DFT results

Calculations on the (110) facet of Ni2RhSc3 (P4/mmm) (film 6.6 angstroms in thickness) with HSE06 yield a calculated energy band gap of 0.0 eV. Calculations on ZrPbO4 (I41/a) with HSE06 yield a V/N of 12 Å³/atom. With EAM (force field), we obtain for CuNi3 (Imm2) a V/N of 11 Å³/atom. With GLLB-SC, we obtain for Hf3S12Sn4Zr (Pm) a calculated energy band gap of 1.9 eV. With r2SCAN, we obtain for Ag substituting for Mg in Cs3MgH5 (I4/mcm) (1 in 4) (remark: doubtful: the moment doesn't fit the electron count, so bands are partly filled on this k-mesh) a calculated largest energy gap near the Fermi level of 3.015 eV and a calculated HOMO-LUMO energy gap ΔEHL of 0.000 eV. Calculations on BiGa3 (P63/mmc) with PBEsol (remark: doubtful) yield a density of states within about 0.2 eV of the Fermi energy of 0.388 states/eV per atom. With HISS, we obtain for the point defect V(Ga)× in AgAu2BaGa (I-4m2) (25-site supercell) a density of states within about 0.4 eV of the Fermi energy of 0.364 states/eV per atom. Calculations on the (110) facet of Fe2MnNi (P4mm) (film 3.4 angstroms in thickness) with HSE06 yield a density of states within about 0.2 eV of the Fermi energy of 0.360 states/eV per atom, a spin polarization around the Fermi energy of -23.46 % and a largest local magnetic moment (spin contribution) of 4.101 μB. Calculations on the point defect P(Sn) in antifluorite Ca2Sn (on 1 of 8 sublattice sites) with r2SCAN yield a lattice parameter along the a axis of 7.458 Å, a mean distance between the dopant and its 8 nearest neighbours of 3.180 Å and a ΔV/V (per-atom volumes) of -3.384 %. Calculations on I substituting for Br in Na3SmBr6 (R-3) (16.7% I) with HSE06 yield a total spin moment per cell of 5 μB and a largest local magnetic moment (spin contribution) of 4.957 μB. With PET-MAD-S 1.6 (machine-learned potential), we obtain for ordered Ta0.8Nb0.2W (P4/mmm) a bulk modulus of 181 GPa. Calculations on the point defect Hf(Ti) (site 2 of 2) in Ge8NbTi3 (C222) (on 1 of 6 sublattice sites) with HSE06 yield a density of states within about 0.4 eV of the Fermi energy of 0.246 states/eV per atom. Calculations on Ga5Ru6Ta (Cmmm) with PBEsol yield a V/N of 14 Å³/atom. With r2SCAN, we obtain for B incorporated on the Zn sublattice in BeZnS₂ (I4̄2d) (substitution level 1/8) a lattice parameter along the a axis of 5.125 Å, a unit-cell edge length c of 9.953 Å, a mean distance between the dopant and its 4 nearest neighbours of 2.041 Å and a ΔV/V (per-atom volumes) of -2.878 %. With PBEsol, we obtain for the (110) surface of Y5PdAl4 (P4/mmm) (7.5 Å film) a density of states within about 0.2 eV of the Fermi energy of 1.076 states/eV per atom. Calculations on the (11-20) facet of LaRbSe2 (R-3m) (film 13.2 angstroms in thickness) with HSE06 yield a surface energy per unit area of 0.5 J/m². Calculations on the point defect Cr(Zn) in ilmenite-type GeO3Zn (on 1 of 8 sublattice sites) with r2SCAN (remark: doubtful: the k-mesh, or the interpolation on it, may be too coarse) yield a total spin moment per cell of 3.926 μB. Calculations on CdMg2Se4Zn (Cm) with PBEsol yield a calculated energy band gap of 1.5 eV. With HSE06, we obtain for ordered Ge0.4375Si0.5625 (Cm) a calculated largest energy gap near the Fermi level of 1.070 eV and a calculated HOMO-LUMO energy gap ΔEHL of 1.070 eV. With r2SCAN, we obtain for a neutral Hf vacancy in HfTiNi2Si2 (Pmn21) (24-atom cell) a mean outward displacement of first-shell atoms from the defect site of -0.034 Å and a max. displacement of host atoms of 0.197 Å. Calculations on the (11-20) surface of YSc2Pd4Zn (R-3m) (11.4 Å film) with r2SCAN yield a work function φ of 3.6 eV. With r2SCAN+SOC, we obtain for the point defect Ge(P) (site 3 of 3) in In6N2P3Sb (Pm) (on 1 of 6 sublattice sites) a density of states within about 0.4 eV of the Fermi energy of 0.144 states/eV per atom. Calculations on the (110) facet of AuNbRh (I4mm) (film 11.9 angstroms in thickness) with mBEEF yield a calculated energy band gap of 0.0 eV. Calculations on the point defect Ga(Si) (site 1 of 2) in CGe3Si2 (P3m1) (on 1 of 18 sublattice sites) with HSE06 yield a density of states within about 0.4 eV of the Fermi energy of 0.051 states/eV per atom. Calculations on the (110) facet of BaKSb (F-43m) (film 17.3 angstroms in thickness) with PBEsol yield a calculated Eg^dir of 1.004 eV. With r2SCAN, we obtain for the (110) facet of Ga4Mn5V (P4/mmm) (film 4.0 angstroms in thickness) (remark: doubtful) a density of states within about 0.2 eV of the Fermi energy of 0.606 states/eV per atom, a spin polarization around the Fermi energy of -29.80 % and a largest local magnetic moment (spin contribution) of 3.913 μB. With r2SCAN+SOC, we obtain for the point defect Ag(Mg) in CaIrMg2 (Cmcm) (on 1 of 16 sublattice sites) (remark: doubtful: it includes the strain energy of another functional's geometry) a substitution energy of 0.6 eV. Calculations on BiF6Fr2Rb (Fm-3m) with r2SCAN yield a calculated largest energy gap near the Fermi level of 5.170 eV and a calculated HOMO-LUMO energy gap ΔEHL of 5.170 eV. With SevenNet-0 (machine-learned potential), we obtain for the (11-20) facet of Cd3MgSeTe3 (P3m1) (film 4.5 angstroms in thickness) a surface energy per unit area of 0.2 J/m². Calculations on TlCoF6 (R-3) with r2SCAN yield a lattice parameter along the a axis of 5.113 Å and a unit-cell edge length c of 14.23 Å. With EAM (force field), we obtain for Al3Au4 (I4/mmm) (remark: doubtful: it relaxed to a cell whose proportions differ from the given one's by over 8%) a V/N of 17 Å³/atom. With PBEsol, we obtain for BiLaNi (F-43m) a V/N of 24 Å³/atom.